DFT results

With HSE06, we obtain for an O vacancy with 2 La in place of 2 Hf beside it near the interface of amorphous HfO2 on amorphous In3GaZn2O8 (0.1 Å into the amorphous HfO2 from interface 1) (remark: one site in one model; this method missed its lab check) a Fermi level above the amorphous In3GaZn2O8 VBM at which charge states +2 and 0 have equal formation energy of 1.02 eV. With HSE06, we obtain for an O vacancy whose neighbors include 2 N in place of 2 O, near the interface of a-Al2O3 on a-In3GaZn2O8 (0.4 Å deep in a-In3GaZn2O8, measured from interface 1) (remark: one site in one model; a metastable level; the glass itself may hold the carrier; includes a wider rearrangement of the stack; a broken-symmetry spin state; this method missed its lab check) a Fermi level above the amorphous In3GaZn2O8 VBM at which charge states +3 and +2 have equal formation energy of 1.82 eV and a Fermi level above the amorphous In3GaZn2O8 VBM at which charge states +2 and +1 have equal formation energy of 1.28 eV.